Calculated properties

## wurtzite AlN (P63mc), Hf on Al's site next to S on N's site, charge 0, spin 1, about C3v symmetry, nucleus: Hf with 4 N at 2.10 to 2.45 Å and 1 S at 2.40 Å, part of the defect and with the most spin
hybrid DFT (HSE06) results
local spin population from Voronoi analysis: 0.907 electrons
PAW-sphere s spin population of the atom: 0.004 electrons
p-orbital spin population in the atom's PAW sphere: 0.005 electrons
d-orbital spin population in the atom's PAW sphere: 0.738 electrons

## adsorbed SiH₃ on iPr-amd-precovered (1.3 nm⁻²) Ni/Si-terminated NiSi(111), 1.54 nm² cell, iPr-amd: N,N'-diisopropylacetamidinate
rev-vdW-DF2 results
d_min(Si_ads-Si_surf): 2.34 Å
d_Si–H of the adsorbed species: 1.50 Å

## Os (osmium) (P6₃/mmc), vacancy-mediated rhenium diffusion, on Os's site, paired with a vacancy of Os
optB86b-vdW on r2SCAN geometries results
remark: the same calculation in r2SCAN missed its lab check on differences between solutes
activation energy of diffusion with equilibrium vacancies: 6.44 eV
activation energy for diffusion with a frozen-in vacancy concentration: 3.13 eV

## α-quartz silicon dioxide (P3₂21), substitutional osmium on the silicon site (OsSi), charge +2, spin 1, about C2 symmetry, nucleus: Si with 4 O at 1.58 to 1.72 Å, 3.27 Å from the atom with the most spin, mean of 2 alike
hybrid DFT (HSE06) results
remark: the ground state is unsure; the isotropic part lacks core polarization
eigenvalue of A(²⁹Si) closest to zero: -2.95 MHz
intermediate-magnitude principal value of the ²⁹Si hyperfine tensor: -3.02 MHz
silicon-29 hyperfine interaction along the principal axis of strongest coupling: -5.76 MHz

## monoclinic HfO2 (P21/c), C on O's site next to Ti on Hf's site, charge +1, spin 1/2, on the O site with 3 Hf at a mean 2.08 Å, about C1 symmetry, nucleus: Hf with 6 O at 2.03 to 2.24 Å and 1 C at 2.68 Å, 2.68 Å from the atom with the most spin
hybrid DFT (HSE06) results
remark: this charge is never the stable one
local spin population from Voronoi analysis: 0.016 electrons
p-orbital spin population in the atom's PAW sphere: 0.001 electrons
d-orbital spin population in the atom's PAW sphere: 0.008 electrons

## gaseous MnS2, name: manganese disulfide
G0W0@ωB97X-D3(BJ)//ωB97X-D3(BJ) results
remark: not checked against measurements; spin-contaminated
ionisation energy of occupied level 1, counted from the highest, degenerate levels grouped: 9.5 eV
ionisation energy of occupied level 2, counted from the highest, degenerate levels grouped: 10.2 eV
ionisation energy of occupied level 3, counted from the highest, degenerate levels grouped: 10.7 eV
ionisation energy of occupied level 4, counted from the highest, degenerate levels grouped: 10.9 eV
ionisation energy of occupied level 5, counted from the highest, degenerate levels grouped: 11.4 eV
ionisation energy of occupied level 6, counted from the highest, degenerate levels grouped: 12.0 eV

## reaction SiH₂I₂* → SiHI₂* + H* on Si-terminated CoSi₂(111) precovered with 1.3 iPr-amd per nm², 1.49 nm² cell, iPr-amd: N,N'-diisopropylacetamidinate
harmonic transition-state theory on rev-vdW-DF2 results
remark: this method missed its lab check on clean surfaces' barriers; the barrier may be too low, as DFT didn't follow the whole path
log10 of the rate constant of the forward reaction in s⁻¹ at 200 °C: 8.4
log10 of the rate constant of the forward reaction in s⁻¹ at 300 °C: 9.2
log10 of the rate constant of the forward reaction in s⁻¹ at 400 °C: 9.8
log10 of the reverse rate constant in s⁻¹ at 300 °C, per site at unit coverages: 1.6
base-10 logarithm of the reaction probability per incident gas molecule at 300 °C, if not blocked by the layer: -3.1

## a-InGaZnO (In:Ga:Zn = 2:1:3), Ga atom (bonded to 5 O at 1.87 to 2.06 Å), defect-free, quenched sample 6
DFT (r2SCAN) results
remark: such values missed their lab check; a learned potential made the glass
⁷¹Ga quadrupole coupling C_Q (eQV_zz/h): -12.5 MHz
asymmetry ηQ of the quadrupole coupling tensor: 0.20

## MgO (Fm-3m), Li on Mg's site next to Ti on Mg's site, charge 0, spin 1/2, about Cs symmetry, nucleus: O with 1 Ti at 2.07 Å and 5 Mg at 2.12 to 2.20 Å, 2.07 Å from the atom with the most spin
r2SCAN on HSE06 geometries results
remark: in a test radical the isotropic part was over 25% off the all-electron value
¹⁷O A_iso: 2.03 MHz
¹⁷O anisotropic HFCC A_aniso (A∥ = A_iso + 2A_aniso): -0.09 MHz

## V_O with added F near the a-SiO₂/a-InGaZnO₄ interface (model 2), 3.2 Å into the amorphous InGaZnO4 from interface 1
hybrid DFT (HSE06) results
remark: one site in one model; a nearby site is lower; a lower state of another sort isn't counted; a lower structure may be missing; includes a wider rearrangement of the stack; not checked against measurements
binding energy (positive if bound) relative to interstitial F 7.0 Å into the amorphous InGaZnO₄, Fermi level at the VBM of amorphous InGaZnO₄: 3.48 eV

## gas-phase reaction Ga(allyl)Me2 → GaMe2 + allyl
a collision-limit estimate on CCSD(T)//PBE0-D3(BJ) results
remark: not checked against measurements; the program warned about an electronic state
upper bound on log10(k∞/s⁻¹) at 400 °C: -1.5

## hcp-Ru STGB (112̄4)[11̄00] with Sn solute, one solute atom per 0.65 nm²
DFT (r2SCAN) results
remark: not checked against measurements; the host has moments that may be an artifact
solute segregation energy at the fracture surface, lowest-energy site of both surfaces, relative to a substitutional site in bulk Ru (negative means attraction to the surface): -3.16 eV

## reaction Rh(EtCp)(chd)* → Rh(EtCp)* + chd* on Rh(211) precovered with 11.2 H per nm², 1.78 nm² cell, chd: 1,3-cyclohexadiene
rev-vdW-DF2 results
remark: this method missed its lab check on clean surfaces' barriers
transition-state level on the energy profile, with the gas-phase reactant as zero: -2.76 eV
transition-state energy relative to that on the clean surface, both referenced to the gas phase: 0.73 eV

## Mo2C (Pbcn), Fe migration by the interstitial mechanism, axes a < c < b
DFT (r2SCAN) results
Bader charge on Fe in the most stable configuration: -0.13 e
magnetic moment of Fe in the lowest-energy state: 1.88 μB
relaxation volume in the lowest-energy state: 12.0 Å³
shortest Fe-C distance in the lowest-energy state: 2.21 Å
shortest Fe-Mo distance in the lowest-energy state: 2.33 Å

## O vacancy near the interface of nitrided SiO2 on 4H-SiC(11-20), 2.6 Å into the amorphous SiO2 from interface 1, at a site bonded to 2 Si
DFT (r2SCAN) results
remark: one site in one model; its rebonding leaves an atom further out short of a bond; not converged with the cell's size; a charge may be bound only by the small cell; the same calculation in HSE06 missed its lab check
defect effective U parameter centered on charge state +1: -2.14 eV

## a-Al₃O₃N, reaction Al-O + HBr → Al-Br + H-O of one molecule with one Al-O bond, at one 1.74 Å bond picked for a low transition state, with the attacked Al bonded to 2 O and 2 N, and the leaving O to 3 Al at angles of 90° and 124° to the bond, before the molecule comes
r2SCAN+rVV10 results
remark: a learned potential made the glass
net charge on the attacked Al by Bader partitioning: 2.45 e
Bader charge of the leaving oxygen: -1.67 e

## gaseous SiMe3(OPh), name: trimethyl(phenoxy)silane
binary-encounter-Bethe (BEB) theory on G0W0 levels//ωB97X-D3(BJ) results
remark: this method missed its lab check
maximum total ionisation cross section by electron impact: 28.3 Å²

## a-In-Ga-O (cation ratio In:Ga = 1:2), O atom (bonded to 2 In and 1 Ga; 3.88 Å from the defect) at interstitial H (charge +1; as a hydroxyl; nearest metals Ga at 2.5 Å, In at 2.9 Å, In at 2.9 Å, Ga at 3.0 Å and Ga at 3.2 Å)
LAK on r2SCAN geometries results
remark: such values missed their lab check; a learned potential made the glass; the structure isn't a minimum in HSE06
¹⁷O quadrupolar coupling constant C_Q: 5.09 MHz

## gas-phase abstraction SiH(N(CH3)2)3 + CH3 → SiH(N(CH2)(CH3))(N(CH3)2)2 + CH4
ωB97M-V//ωB97X-D3(BJ) results
molar reaction enthalpy ΔrH at T = 298 K: -60.2 kJ/mol
Gibbs free energy of reaction at 100 °C and 1 bar: -61.7 kJ/mol
Gibbs free energy of reaction at 200 °C and 1 bar: -62.1 kJ/mol
Gibbs free energy of reaction at 300 °C and 1 bar: -62.4 kJ/mol
Gibbs free energy of reaction at 400 °C and 1 bar: -62.8 kJ/mol

## gas-phase abstraction NbH3Cp2 + NH2 → NbH2Cp2 + NH3
ωB97X-D3(BJ) results
doublet TS entropy relative to isolated reactants (T = 298 K, p = 1 bar): -123.4 J/(mol K)
change in zero-point energy on going from the free reactants to the doublet transition state: 5.8 kJ/mol

## aqueous conversion of [CrO2(C3H3O4)(OH)] (tetrahedral, singlet, ligand bound by 1 carboxyl O, protonated at carboxyl O) to [CrO3(C3H4O4)] (tetrahedral, singlet, ligand bound by 1 carboxyl O, protonated at carboxyl O ×2), balanced by liquid water; ligand, in any protonation state: malonate
LC-ωPBE-D3(BJ)/SMD//B3LYP-D4 with no outer waters results
remark: not checked against measurements
standard free energy change ΔG° at 25 °C: 7.2 kJ/mol

## bixbyite indium sesquioxide, oxygen-molybdenum pair (Oᵢ–Mo(In)), in its lowest form at each charge
hybrid DFT (HSE06) results
remark: not checked against measurements
ΔE_form at ε_vol = -1.5% (hydrostatic), q = +3, EF at VBM: 110 meV
ΔE_form at ε_vol = +1.5% (hydrostatic), q = +3, EF at VBM: -112 meV
strain-induced change in formation energy of the defect in charge state +3 with the Fermi level at the valence band maximum, most favourable orientation, (001) biaxial strain of -2%: 174 meV
strain-induced change in formation energy of the defect in charge state +3 with the Fermi level at the valence band maximum, most favourable orientation, (001) biaxial strain of +2%: -130 meV
strain-induced shift in formation energy for the lowest-energy defect orientation, uniaxial stress along [110], -1% strain, q = +3, EF = E_VBM: 14 meV
strain-induced shift in formation energy for the lowest-energy defect orientation, uniaxial stress along [110], +1% strain, q = +3, EF = E_VBM: -54 meV

## a-InGaZnO (In:Ga:Zn = 1:4:1), metal atom (of those within 4 Å) whose 1s level changes most at interstitial H (charge +1)
HSE06 ΔSCF on r2SCAN geometries results
remark: not checked against measurements; a learned potential made the glass; without the cell's charged background, about 0.2 eV higher per unit of positive charge; some sites include a lasting rearrangement of the glass
mean Ga 2p core-level binding-energy shift over 24 Ga sites (relative to the Ga mean in the defect-free film): 0.28 eV
min. ΔBE(Ga 2p) (24 Ga sites, vs. mean Ga BE of the defect-free film): -0.27 eV
Ga 2p chemical shift with respect to the average Ga 2p binding energy in the defect-free film, highest of 24 sites where that atom is gallium: 0.65 eV
mean Ga 2p core-level binding-energy shift over the 15 sites bonded to 4 O (relative to the Ga mean in the defect-free film): 0.34 eV
mean Ga 2p core-level binding-energy shift over the 9 sites bonded to 5 O (relative to the Ga mean in the defect-free film): 0.18 eV
mean Zn 2p core-level binding-energy shift over 5 Zn sites (relative to the Zn mean in the defect-free film): 0.40 eV

## amorphous InGaZnO4 with 6.9 OH per nm², Ti atom (in C6H14O2Ti; bonded to 2 O, and to 2 O of the surface) of the adsorbed product of the step O-H* + O-Ti(OiPr)3* → (O)2Ti(OiPr)2* + iPrOH (earlier: Ti(OiPr)4 binds at O-H and loses OiPr as iPrOH), coverage 0.86 per nm²
r2SCAN on r2SCAN+rVV10 geometries results
remark: one small patch, and a learned potential made the glass; the surface is metastable, as it has a lower form; the product may have lower forms
Ti Bader charge (ground state): 2.22 e
q_Bader(Ti) with the core hole (hole charge included): 2.02 e
adsorbate's uptake of Bader electrons in response to core ionisation (overstates the charge transfer): 0.61

## SiIN(CH₃)₂(ads) → SiN(CH₃)₂(ads) + I(ads) on tetragonal MoSi₂(110) (Mo/Si termination)
harmonic transition-state theory on rev-vdW-DF2 results
remark: this method missed its lab check on barriers; an adsorbate has partly split; the saddle has no imaginary mode on a rigid slab
log10 of the rate constant of the forward reaction in s⁻¹ at 200 °C: 12.8
log10 of the rate constant of the forward reaction in s⁻¹ at 300 °C: 13.0
log10 of the rate constant of the forward reaction in s⁻¹ at 400 °C: 13.1

## interstitial H near the interface of ZrO2/SiO2 on Si(001), 0.7 Å into the amorphous SiO2 from interface 2, the first interface of SiO2 with ZrO2, bonded to 1 O at charge +1, bonded to 2 Zr at charge -1
DFT (r2SCAN) results
remark: one site in one model; shallow levels aren't counted; its depth differs with its charge
most stable defect charge state with the Fermi energy at the top of the silicon valence band: 1 e
q(EF = EC), Si: -1 e

## excess bromine atom in a-Ta₃₆Si₁₄N₅₀, mean over cells, most stable site half filled in equilibrium with ideal Br2 gas
RPBE on rescaled r2SCAN geometries results
remark: not checked against measurements; a most stable site has a host atom moved to another place, and a lower one may have been missed; the glass itself settled at a site, which makes this unsure; a learned potential made the glass
log₁₀ P (gas pressure P in bar) at 25 °C: 29.6
log₁₀ P (gas pressure P in bar) at 100 °C: 25.6
log₁₀ P (gas pressure P in bar) at 400 °C: 18.3

## a-In-Zn-O (cation ratio In:Zn = 1:2), O atom (bonded to 2 In and 2 Zn; 2.49 Å from the defect) at an O vacancy with two H 4.1 and 4.2 Å away (charge 0; as two H on metals; the missing O was bonded to 4 In; the metals nearest to the vacant site are In at 2.3 Å, In at 2.6 Å, In at 2.6 Å, In at 2.8 Å and Zn at 3.0 Å)
HSE06 on r2SCAN geometries results
remark: such values missed their lab check; a learned potential made the glass
¹⁷O quadrupolar coupling constant C_Q: 2.95 MHz

## a-Ga-Zn-O (cation ratio Ga:Zn = 1:5), Ga atom (bonded to 4 O; 3.29 Å from the defect) at an O vacancy holding two H (charge 0; as two H on metals; the missing O was bonded to 4 Zn; nearest metals Zn at 2.0 Å, Zn at 2.1 Å, Zn at 2.4 Å, Zn at 2.8 Å and Zn at 2.9 Å)
DFT (r2SCAN) results
remark: such values missed their lab check; a learned potential made the glass; includes a lasting rearrangement of the glass
⁷¹Ga quadrupole coupling C_Q (eQV_zz/h): -17.6 MHz
asymmetry ηQ of the quadrupole coupling tensor: 0.88

## the aqueous cleavage of the Si-N bond of Si(CH3)(NH2)2-NHSiH3 (a cluster model of SiCN) by F⁻ with NH4⁺, 3 further explicit waters, etchant at 1 mol/L, its parts already together, associative path
ωB97M-V/SMD//B3LYP-D4 results
remark: this method missed its lab check
electronic energy of the entrance-channel complex relative to the separated-reactant asymptote: -45.9 kJ/mol
electronic energy ΔE of the first TS (formation of the silicon-fluorine bond) with the isolated reactants as zero: -26.8 kJ/mol
electronic energy of INT1 (adduct) relative to the isolated reactants: -73.8 kJ/mol
electronic energy of TS2 (2 H transfers) relative to the separated reactants: -14.1 kJ/mol
INT2 (adduct) electronic energy relative to infinitely separated reactants: -20.2 kJ/mol
E_elec(TS3, H transfer) − ΣE_elec(isolated reactants): -7.3 kJ/mol

## Ti3SiC2 (P63/mmc)
RPBE on rescaled r2SCAN geometries results
enthalpy of formation: -0.85 eV/atom

## β-phase Si₃N₄ (0001) surface with areal densities of 6.0 NH₂/nm² and 6.0 NH/nm², band of the rock of NH2 bonded to Si (the 2nd highest in wavenumber of 3 such; one mode per cell) at the reacting site after the step N-HfCl(NH2)2* + NH3 → N-Hf(NH2)3* + HCl (earlier: HfCl4 binds at N-H and loses Cl as HCl, then NH3 replaces the grafted group's Cl with NH2, releasing HCl (twice)), 1.5 nm² cell
DFT (PBEsol) results
remark: not checked against measurements; the product may have lower forms; rough, from few k-points
total in-plane IR intensity per cell (both components added): 29 km/mol